Calculated properties

α-cristobalite SiO₂(101) surface with 4.9 single silanol groups per nm², F atom (in F3Ge; bonded to Ge; one of 3 alike) of reacted GeF4 (split into F3GeHO (with OH from the slab, with no bond to the surface) and F (on Si)), adsorbed at an areal density of 0.61/nm² by PBEsol ΔSCF on r²SCAN+rVV10 geometries (remark: its lab check passed, but had no case like this; other products may be lower) → F 1s core-level binding energy (CLBE, from the surface's pre-adsorption vacuum level, aligned to one measured peak) 692.19 eV
cubic ZnSe (space group #216), intrinsic-type stacking fault on the (111) plane, spacing between periodic images d = 46 Å by HSE06 on r²SCAN geometries (remark: a shift away from the gap comes only from the repetition) → calculated bandgap narrowing -0.003 eV, ΔE_VBM (E_VBM minus that of the perfect crystal) 0.006 eV, conduction band offset relative to the perfect crystal (positive upward) 0.009 eV
(0001)-oriented β-Si₃N₄ with surface concentrations of 6.0 × 10¹⁴ NH₂/cm² and 6.0 × 10¹⁴ NH/cm², C atom (in C4H11NSi; bonded to H, N and C) of the adsorbed product of the step N-SiH2(NEt2)* + H → N-SiH2(NEtCHMe)* + H2 (earlier: SiH2(NEt2)2 binds at N-H and loses NEt2 as HNEt2), adsorbed at an areal density of 0.67/nm² by HSE06 ΔSCF on r²SCAN+rVV10 geometries (remark: not checked against measurements; the product may have lower forms; about the mean of a spin-split line) → core-level C 1s binding-energy shift (relative to C bonded to 2 H, N and C in gaseous SiH2(NEt2)2) -2.05 eV
AlN(0001), with NH2 on three in four of the top Al atoms and NH3 on the rest, reaction N-H* + MoO2Br2 → N-MoO2Br* + HBr, 1.00 nm² cell, gas at 10 Pa by transition-state theory on ωB97M-V//r²SCAN+rVV10 (remark: not checked against measurements; the adsorbed by-product has given its proton to another atom; the polar slab has an unscreened field) → Arrhenius activation energy for product desorption into the gas phase at 250 °C 0.42 eV, log10 of the first-order rate constant for desorption of the gaseous product in s⁻¹ at 250 °C 11.8
amorphous GaZnO_x (Ga/Zn = 1/5), Ga atom (bonded to 4 O; 3.03 Å from the defect) at an O vacancy holding one H (charge +1; as H on metal; the missing O was bonded to 2 Ga and 1 Zn; nearest metals Ga at 1.7 Å, Zn at 1.8 Å, Ga at 3.0 Å, Zn at 3.5 Å and Zn at 3.5 Å) by HSE06 on r²SCAN geometries (remark: such values missed their lab check; a learned potential made the glass; includes a lasting rearrangement of the glass; the sign means little, as η is near 1) → ⁷¹Ga quadrupolar coupling constant C_Q -12.7 MHz
W(110) (clean surface), (cyclopentadienyl)tris(dimethylamido)hafnium adsorbed on a full inhibitor layer of HCOOH (bound by HCOOH → CHO2* + ½ H2; 7.4 per nm²), less one molecule per cell,, 1.48 nm² supercell by transition-state theory on r²SCAN+rVV10 (remark: not checked against measurements; with estimated vibrations) → molecular desorption activation energy from the local Arrhenius slope at 250 °C 0.93 eV, log10 of the prefactor of molecular desorption in s⁻¹ at 250 °C 19.1, 150 °C rate constant for desorption as the intact molecule, as log10(k/s⁻¹) 8.0, 250 °C rate constant for desorption as the intact molecule, as log10(k/s⁻¹) 10.2, 350 °C rate constant for desorption as the intact molecule, as log10(k/s⁻¹) 11.6
hexagonal Zr₄Al₃ (space group #191), point defect Oᵢ by PBEsol (remark: not checked against measurements) → defect formation energy relative to the lowest-energy O site at the Zr-rich limit where a native defect becomes spontaneous 0.00 eV, defect formation energy relative to the lowest-energy O site at the Al-rich limit where a native defect becomes spontaneous 0.00 eV, formation energy above that of the most favorable O site, for chemical potentials at the middle of their allowed range 0.00 eV
amorphous InGaZnO4, O atom (bonded to 3 In and 1 Ga; to 3 In without the defect; 2.74 Å from the defect) at interstitial H (charge -1; as H on metal; nearest metals Ga at 1.8 Å, In at 1.9 Å, Ga at 2.7 Å, Zn at 3.0 Å and In at 3.1 Å) by LAK on r²SCAN geometries (remark: such values missed their lab check; a learned potential made the glass; usually not the lowest form at this charge; the sign means little, as η is near 1) → nuclear quadrupole coupling constant C_Q of ¹⁷O 3.27 MHz